Simulation summary

crystal; space group; system; functional; remark; result
Ta2W; Fmmm; (100) facet, 9.7 Å thick film; DFT-PBEsol; -; "mean distance to the nearest neighbour 2.662 Å; distance between the film's outermost nuclei 7.871 Å; shortest distance between two atoms 2.615 Å"
CdCl2-type CoCl2; -; atomically thin sheet, 2-layer slab; rev-vdW-DF2; -; "mean distance to the nearest neighbour 2.415 Å; height between the outermost atoms 8.457 Å; mean spacing of the layers 5.766 Å"
HfSiS; P4/nmm; (100) facet, 7.0 Å thick film; DFT-PBEsol; -; "mean distance to the nearest neighbour 2.502 Å; distance between the film's outermost nuclei 5.749 Å; shortest distance between two atoms 2.443 Å"
RuZr; -; film with its surfaces parallel to the (110) planes, ca. 11 Å thick, outermost ruthenium exchanged for molybdenum; DFT-PBEsol; -; "mean distance to the nearest neighbour 2.795 Å; height between the outermost atoms 9.204 Å; distance from a replaced site to the nearest atom of the rest of the film 2.797 Å"
Fe2GaN3; Imm2; (010) surface, 4.7 Å film; DFT-PBE; doubtful; "mean distance to the nearest neighbour 1.771 Å; distance between the film's outermost nuclei 3.634 Å; shortest distance between two atoms 1.712 Å"
β-Ge3N4; -; (0001) facet, 6.2 Å thick film; DFT-PBE; -; "mean distance to the nearest neighbour 1.797 Å; distance between the film's outermost nuclei 5.287 Å; shortest distance between two atoms 1.744 Å"
Fe5Co; Cmmm; (010) surface, 6.0 Å film; DFT-PBE; -; "mean distance to the nearest neighbour 2.443 Å; distance between the film's outermost nuclei 4.057 Å; shortest distance between two atoms 2.386 Å"
CdSn5O6; Pmm2; atomically thin sheet, 1-layer slab; PBE+D3(BJ); -; "mean distance to the nearest neighbour 2.189 Å; height between the outermost atoms 2.389 Å; lattice constant a 4.200 Å; lattice constant b 10.79 Å"
Li3LaBi2; -; film with its surfaces parallel to the (10-10) planes, ca. 12 Å thick, outermost lithium exchanged for silver; DFT-PBEsol; -; "mean distance to the nearest neighbour 2.846 Å; height between the outermost atoms 11.01 Å; distance from a replaced site to the nearest atom of the rest of the film 2.702 Å"
MoN; P63/mmc; (11-20) surface, 5.7 Å film; DFT-PBE; -; "mean distance to the nearest neighbour 2.081 Å; distance between the film's outermost nuclei 4.116 Å; shortest distance between two atoms 2.069 Å"
PtNiGeSi; P4mm; (110) facet, 9.4 Å thick film; DFT-PBEsol; -; "mean distance to the nearest neighbour 2.396 Å; distance between the film's outermost nuclei 7.281 Å; shortest distance between two atoms 2.330 Å"
KCl; -; (001) film, about 12 Å thick, with Au for the outermost K; DFT-PBEsol; -; "mean distance to the nearest neighbour 2.672 Å; height between the outermost atoms 9.062 Å; distance from a replaced site to the nearest atom of the rest of the film 2.485 Å"
MoP4; C2/c; (001) facet, 5.5 Å thick film; DFT-PBE; -; "mean distance to the nearest neighbour 2.227 Å; distance between the film's outermost nuclei 3.733 Å; shortest distance between two atoms 2.197 Å"
tetragonal ZrO2; -; (100) facet, 3.6 Å thick film; DFT-PBEsol; -; "mean distance to the nearest neighbour 1.981 Å; distance between the film's outermost nuclei 1.886 Å; shortest distance between two atoms 1.981 Å"
SnGeSb2Se2Te3; Cm; (010) facet, 8.9 Å thick film; DFT-PBEsol; -; "mean distance to the nearest neighbour 2.772 Å; distance between the film's outermost nuclei 6.586 Å; shortest distance between two atoms 2.510 Å"
In3Ga2AsSb4; R3m; (11-20) surface, 9.0 Å film; DFT-PBE; -; "mean distance to the nearest neighbour 2.694 Å; distance between the film's outermost nuclei 7.818 Å; shortest distance between two atoms 2.455 Å"
In2TeSe; Cm; atomically thin sheet, 1-layer slab; PBE+D3(BJ); -; "mean distance to the nearest neighbour 2.719 Å; height between the outermost atoms 5.808 Å; lattice constant a 4.166 Å; lattice constant b 21.50 Å"
Hg5SSe2Te2; R3m; (11-20) facet, 4.4 Å thick film; DFT-PBEsol; -; "mean distance to the nearest neighbour 2.597 Å; distance between the film's outermost nuclei 3.049 Å; shortest distance between two atoms 2.456 Å"
TiSiO4; Cmmm; (010) facet, 15.7 Å thick film; DFT-r2SCAN; -; "mean distance to the nearest neighbour 1.815 Å; distance between the film's outermost nuclei 14.99 Å; shortest distance between two atoms 1.698 Å"
CdHgBr4; C2/m; atomically thin sheet, 1-layer slab; PBE+D3(BJ); -; "mean distance to the nearest neighbour 2.813 Å; height between the outermost atoms 3.217 Å; lattice constant a 4.029 Å; lattice constant b 6.989 Å"
HfZrO4; P2_1; (100) facet, 15.1 Å thick film; DFT-PBEsol; -; "mean distance to the nearest neighbour 2.050 Å; distance between the film's outermost nuclei 14.31 Å; shortest distance between two atoms 1.940 Å"
CsPbBr3; I4/mcm; (100) facet, 8.1 Å thick film; DFT-PBEsol; -; "mean distance to the nearest neighbour 2.996 Å; distance between the film's outermost nuclei 6.885 Å; shortest distance between two atoms 2.767 Å"
WSeTe; R3m; atomically thin sheet, 4-layer slab; PBE+D3(BJ); -; "mean distance to the nearest neighbour 2.604 Å; height between the outermost atoms 23.39 Å; mean spacing of the layers 6.626 Å"
1T-HfS2; -; atomically thin sheet, 3-layer slab; PBE+D3(BJ); -; "mean distance to the nearest neighbour 2.537 Å; height between the outermost atoms 14.46 Å; mean spacing of the layers 5.771 Å"
ZrCS; C2/m; (010) facet, 7.2 Å thick film; DFT-PBE; -; "mean distance to the nearest neighbour 1.931 Å; distance between the film's outermost nuclei 6.101 Å; shortest distance between two atoms 1.302 Å"
SnSiO4; Cmmm; (010) surface, 6.4 Å film; DFT (LDA); -; "mean distance to the nearest neighbour 1.831 Å; distance between the film's outermost nuclei 5.745 Å; shortest distance between two atoms 1.718 Å"
WGeSi; -; film with its surfaces parallel to the (110) planes, ca. 9 Å thick, outermost germanium exchanged for vanadium; DFT-PBE; -; "mean distance to the nearest neighbour 2.575 Å; height between the outermost atoms 7.603 Å; distance from a replaced site to the nearest atom of the rest of the film 2.607 Å"
KMgNiO6I; P312; (11-20) facet, 10.4 Å thick film; DFT-r2SCAN; -; "mean distance to the nearest neighbour 1.953 Å; distance between the film's outermost nuclei 8.559 Å; shortest distance between two atoms 1.744 Å"
TaNbO5; P21/m; (010) surface, 9.6 Å film; DFT-PBEsol; -; "mean distance to the nearest neighbour 1.884 Å; distance between the film's outermost nuclei 8.600 Å; shortest distance between two atoms 1.787 Å"
Fe2NiO3; I4/mmm; (001) facet, 6.5 Å thick film; DFT-PBE; -; "mean distance to the nearest neighbour 2.081 Å; distance between the film's outermost nuclei 4.553 Å; shortest distance between two atoms 2.046 Å"
Pt3Hg; Pm-3m; (111) surface, 11.5 Å film; DFT-r2SCAN; -; "mean distance to the nearest neighbour 2.810 Å; distance between the film's outermost nuclei 10.06 Å; shortest distance between two atoms 2.789 Å"
CoWP; Pnma; (010) facet, 3.8 Å thick film; DFT-PBE; -; "mean distance to the nearest neighbour 2.305 Å; distance between the film's outermost nuclei 2.245 Å; shortest distance between two atoms 2.208 Å"